{"formula": "regular Al atom (as a self-trapping site) near the interface of amorphous Al2O3 on amorphous InGaZn4O7", "case": "at a depth of 2.2 Å in amorphous Al2O3 from interface 2, 4-fold coordinated by O", "xc": "r2SCAN", "remark": "one site in one model; shallow levels aren't counted", "stable defect charge from VBM to CBM of amorphous InGaZn4O7 [e]": 0.00}